compound & symmetry & case & method & remark & result \\
\hline
TaN & P-6m2 & dissolved K, rich limits set by the pure elements or spontaneous vacancies, ignoring other compounds & r2SCAN & this method missed its lab check; a structure wasn't relaxed in its final electronic state; this route is in doubt & equilibrium activation energy Q for diffusion via Ta vacancies in the Ta-rich limit, measured from its lowest-energy site 6.57 eV; equilibrium activation energy for diffusion by the Ta vacancy mechanism, relative to its most stable site (N-rich limit) 3.91 eV \\
Si₂Ta & P6₂22 & Nb impurity, Δμi ≤ 0 and vacancy E_f ≥ 0 as the only bounds on the rich limits, no limits from other compounds & RPBE on r2SCAN geometries & the same calculation in r2SCAN missed its lab check; this route is in doubt & equilibrium activation energy Q for diffusion via Ta vacancies in the Ta-rich limit, measured from its lowest-energy site 8.27 eV; equilibrium activation energy for diffusion by the Ta vacancy mechanism, relative to its most stable site (Si-rich limit) 6.94 eV \\